DFT results

crystal; symmetry; system; theory; remark; result
monoclinic hafnium(IV) oxide; -; Sc replacing Hf adjacent to a Cu interstitial defect, charge -1, spin 1/2, about C1 symmetry, nucleus: O with 4 Hf at 2.09 to 2.30 Å and 1 Cu at 2.27 Å, 2.27 Å from the atom with the most spin; DFT-HSE06; this charge is never the stable one; "isotropic ¹⁷O HFCC -50.3 MHz; axial component of the ¹⁷O hyperfine tensor, (A∥ − A_iso)/2 -10.2 MHz; nuclear quadrupole coupling constant of ¹⁷O 1.12 MHz; η_EFG 0.25; ∫(ρ↑ − ρ↓) dV over the atom's Voronoi cell 0.075 electrons; net s-electron spin within the atom's projector augmented-wave sphere 0.006 electrons"
baddeleyite (zirconium(IV) oxide); -; F replacing O adjacent to N replacing O, charge -1, spin 1/2, on the O site with 4 Zr at a mean 2.21 Å and the O site with 3 Zr at a mean 2.09 Å, about C1 symmetry, nucleus: O with 4 Zr at 2.14 to 2.27 Å, 3.87 Å from the atom with the most spin; DFT-HSE06; -; "isotropic ¹⁷O HFCC -0.85 MHz; axial component of the ¹⁷O hyperfine tensor, (A∥ − A_iso)/2 -3.34 MHz; nuclear quadrupole coupling constant of ¹⁷O -0.70 MHz; η_EFG 0.27; ∫(ρ↑ − ρ↓) dV over the atom's Voronoi cell 0.036 electrons; p-orbital spin population in the atom's PAW sphere 0.011 electrons"
alpha-Al2O3; R-3c; C on O's site next to Ga on Al's site, charge +3, spin 1/2, about C1 symmetry, nucleus: O with 3 Al at 1.82 to 1.96 Å and 1 Ga at 1.91 Å, 2.69 Å from the atom with the most spin; PBEsol on HSE06 geometries; -; "isotropic ¹⁷O HFCC -10.6 MHz; axial component of the ¹⁷O hyperfine tensor, (A∥ − A_iso)/2 -7.03 MHz; nuclear quadrupole coupling constant of ¹⁷O 2.53 MHz; ∫(ρ↑ − ρ↓) dV over the atom's Voronoi cell 0.041 electrons"
ordered Hf₀.₅Zr₀.₅O₂; Pc; C replacing O adjacent to Mg replacing Hf, polar orthorhombic phase, Hf and Zr in alternate (001) planes, charge +1, spin 1/2, on the O site with 2 Hf and 1 Zr at a mean 2.11 Å, about C1 symmetry, nucleus: O with 2 Zr at 2.10 to 2.30 Å and 2 Hf at 2.13 to 2.20 Å, 2.61 Å from the atom with the most spin; DFT-HSE06; this charge is never the stable one; "isotropic ¹⁷O HFCC -12.1 MHz; axial component of the ¹⁷O hyperfine tensor, (A∥ − A_iso)/2 -3.49 MHz; nuclear quadrupole coupling constant of ¹⁷O -1.19 MHz; η_EFG 0.39; ∫(ρ↑ − ρ↓) dV over the atom's Voronoi cell 0.026 electrons; net s-electron spin within the atom's projector augmented-wave sphere 0.001 electrons"